BeTe (F-43m), cleavage on the (100) plane, cut between atomic planes 1.42 Å apart, with Be outermost on one side and Te on the other | r²SCAN+rVV10 on r²SCAN geometries (remark: not checked against measurements; may depend on the slab's thickness) | rigid work of separation (both faces together, unrelaxed): 3.88 J/m²